Simulation summary

Compound  Space group  System  Theory  Remark  Result
w-aluminium nitride  -  Ti(Al)-Y(Al) associate, charge 0, spin 1/2, about Cs symmetry, nucleus: Al with 4 N at 1.84 to 1.91 Å, 3.22 Å from the atom with the most spin, mean of 2 alike  r2SCAN on HSE06 geometries  the isotropic part lacks core polarization  isotropic component of the aluminum-27 hyperfine interaction 3.14 MHz; axial part b of the aluminum-27 hyperfine interaction (A∥ = A_iso + 2b) 0.71 MHz
reaction TiI4(g) + 4 SiH2Cl2(g) → TiSi2(s) + SiCl2(g) + SiI2(g) + 6 HCl(g) + 2 HI(g)  -  -  optB88-vdW//rev-vdW-DF2  this method missed its lab check, putting depositions too far uphill  electronic energy of reaction 9.26 eV; free energy of reaction, ΔGr, at 200 °C and a partial pressure of 1 bar for each gas 5.86 eV; free energy of reaction, ΔGr, at 300 °C and a partial pressure of 1 bar for each gas 5.22 eV; free energy of reaction, ΔGr, at 400 °C and a partial pressure of 1 bar for each gas 4.57 eV
oxygen vacancy (V_O) in the vicinity of the SiO2/Si(111) interface  -  0.6 Å into the amorphous SiO2 from interface 1, at a site bonded to 2 Si  TASK  one site in one model; one charge is only metastable; the same calculation in HSE06 missed its lab check  thermodynamic charge-state transition energy (+2/+1) from the top of the silicon valence band -0.48 eV; thermodynamic charge-state transition energy (+2/0) from the top of the silicon valence band -0.83 eV; thermodynamic charge-state transition energy (+1/0) from the top of the silicon valence band -1.17 eV
3C-SiC:Se (F-43m, 1.56% of C sites, [Se] = 7.6×10²⁰ cm⁻³)  -  periodic array of neutral dopants, at the undoped r2SCAN lattice, no spin-orbit coupling  r²SCAN  the same calculation in HSE06 missed its lab check  electron optical effective mass 0.370 m0; ħω_p 2.37 eV
non-crystalline In–Ga–Zn oxide with [In]:[Ga]:[Zn] = 1:3:6  -  Zn atom (bonded to 4 O; to 5 O without the defect; 2.31 Å from the defect) at an O vacancy holding one H (charge +1; as H on metal; the missing O was bonded to 1 Ga and 3 Zn; nearest metals Ga at 1.8 Å, Zn at 2.0 Å, Zn at 2.3 Å, Zn at 2.8 Å and Ga at 3.4 Å)  LAK on r2SCAN geometries  such values missed their lab check; a learned potential made the glass; the sign means little, as η is near 1  ⁶⁷Zn quadrupolar coupling constant C_Q -39.9 MHz
InSb (space group F-43m) doped with 4.5×10²⁰ cm⁻³ Si occupying 3.12% of the Sb sublattice  -  periodic array of neutral dopants, at the undoped r2SCAN+rVV10 lattice, no spin-orbit coupling  r²SCAN  not checked against measurements  folding-corrected band slope dE/dk at the Fermi surface relative to the undoped band's 0.99; spectral weight of the unfolded band at the Fermi surface 99 %; contribution of silicon orbitals to the band on the Fermi surface (FS) 1.6 %; pre-doping band weight on the replaced atom at EF 2.5 %
MgO  Fm-3m  Ga on Mg's site next to a vacancy of O, charge 0, spin 1/2, about C4v symmetry, nucleus: Mg with 6 O at 2.03 to 2.12 Å, 4.25 Å from the atom with the most spin, mean of 4 alike  PBEsol on HSE06 geometries  the isotropic part lacks core polarization  ²⁵Mg isotropic hyperfine coupling constant -3.08 MHz; anisotropic ²⁵Mg hyperfine coupling constant b (A∥ = a + 2b) -0.21 MHz
In2O3 (amorphous)  -  O atom (bonded to 4 In at 2.09 to 2.26 Å), defect-free, quenched sample 6  HSE06 on r2SCAN geometries  such values missed their lab check; a learned potential made the glass  ¹⁷O C_Q 2.27 MHz